DFT results

compound & space group & theory & formation energy per atom [eV per atom] \\
\hline
SnTa$_2$W$_3$ & No. 65 & SG4 & 0.10 \\
AlCa$_2$Cu$_3$Pb$_4$ & No. 115 & PBEsol & -0.13 \\